{"compound": "Al(CH₃)₃ on O-precovered Ru(0001) (9.8 O/nm²)", "system": "surface cell area 1.02 nm²", "method": "r2SCAN+rVV10//rev-vdW-DF2", "remark": "the same calculation in rev-vdW-DF2 missed its lab check on clean surfaces; an adsorbed state may be short-lived", "energy of adsorption (negative = exothermic) [eV]": -1.92, "change in adsorbate binding energy from the clean surface (positive = weakened, negative = strengthened) [eV]": 0.42}